Computed values

crystal	symmetry	functional	result
W2As3	P21/m	r2SCAN meta-GGA	⟨V$_{Bader}$⟩(W) 15.1 Å³; ⟨V$_{Bader}$⟩(As) 20.1 Å³
C$_{18}$H$_{20}$CuN$_{4}$O$_{6}$	P-1, No. 2	HSE06 hybrid DFT	calculated band-gap energy 3.8 eV